Calculated properties

Calculations on Ge₂InGa₃S₈ in No. 21 with r²SCAN (remark: doubtful: it includes the strain energy of another functional's geometry) yield a formation energy of -0.39 eV per atom.

Calculations on Ca₃Hg₂ in No. 127 with PBE yield a formation energy of -0.48 eV per atom. When it is measured, the formation enthalpy is -239 kJ/mol (298 K, Knudsen effusion mass spectrometry).